Calculated properties

1. C6H10BrNO2 (space group P-1): r2SCAN+D3(BJ) (remark: doubtful) hole effective mass (harmonic mean over directions) 5.170 mₑ
2. Ru<sub>5</sub>Co<sub>7</sub> (space group P3m1): DFT (r2SCAN) net magnetization 1.02 μB per atom
3. FeTi<sub>2</sub>S<sub>4</sub> (space group F-43m), +1.5% biaxial strain in the (111) plane: PET-OMat-S (machine-learned potential) mean atomic volume 18.2 A^3/atom
4. BaAu<sub>2</sub>AlGa (space group Pmm2): SCAN computed bandgap 0.00 eV
5. Mg<sub>4</sub>CdHgS<sub>6</sub> (space group P1): DFT (r2SCAN) average electron effective mass 0.27 mₑ
6. GeSi<sub>7</sub> (space group P-4m2): PET-OMAD-S (machine-learned potential) mean atomic volume 20.3 A^3/atom
7. ordered CdS0.2Se0.2Te0.6 (space group #160), +4.5% biaxial strain in the (0001) plane, other dimensions held: DFT (PBEsol) strain energy 34.83 meV/atom, average of the two in-plane principal stresses (tension taken as positive) 3.810 GPa
8. Cu<sub>3</sub>Pb (space group R-3m): DFT (r2SCAN) average DOS within approximately ±0.4 eV of the Fermi level 0.294 states/eV per atom, energy per atom referenced to the Pmmn structure -25.87 meV/atom